With r²SCAN, we obtain for vanadium replacing aluminum in InAl7N8 [Cm, #8] (an ordered alloy, on the 4b site with 4 N neighbours at a mean 1.90 Å) a distance from the V atom to its nearest neighbour, N (charge -1) of 2.06 Å and a displacement of the V atom from the lattice site (charge -1) of 0.13 Å.